Computed values

According to GGA-PBE, orthorhombic CSi₃O₈ [Fmm2] has a ρ_calc of 1.971 g/cm^3, an average nearest-neighbor distance ⟨d_NN⟩ of 1.513 angstrom, an a-axis lattice constant of 5.058 angstrom, a lattice parameter b of 12.47 angstrom, a c of 11.98 angstrom and an average nearest-neighbor distance at the 4-coordinate C site of 1.383 angstrom. According to MACE-MPA-0+D3(BJ) (machine-learned potential), tetragonal ordered SrHf₀.₅Zr₀.₅O₃ [I4/m] (biaxial ε_∥ = -1%, (110) plane) has a volume per atom of 13.7 Å³/atom. According to SCAN, monoclinic ordered Hf₀.₅Zr₀.₅O₂ [Pc] has a calculated bandgap energy of 4.24 eV. At the LDA level, hexagonal intermetallic Sc₄HgPb [P-6m2] (remark: doubtful: it includes the strain energy of another functional's geometry) shows a formation energy of -0.46 eV/atom. According to LDA, orthorhombic tin monoxide [Cmc2₁] (under 1 GPa pressure) has a m_e* of 0.26 m₀. At the SevenNet-0 (machine-learned potential) level, CoNiGeSi [P21/m] (-4.5% biaxial strain in the (001) plane) shows an E_strained − E_unstrained of 24.45 meV/atom and a mean biaxial stress (tension positive) of -6.574 GPa. According to vdW-DF-cx, CaCl2-type calcium bromide (biaxial ε_∥ = +2.4%, (100) plane) has a m_e* of 0.80 m₀. According to GGA-PBE, orthorhombic tantalum pentoxide [Pmmn] (ε_[010] = -1.5%, uniaxial) has an a-axis lattice constant of 3.897 angstrom, a lattice parameter b of 12.93 angstrom, a c of 3.917 angstrom, a ρ_calc of 7.434 g/cm^3, an average nearest-neighbor distance ⟨d_NN⟩ of 1.913 angstrom and a smallest first-neighbour distance of tantalum of 1.867 angstrom. Experiment gives unstrained Ta2O5 (phase not stated) a density of 8.2 g/cm³ (given as specific gravity).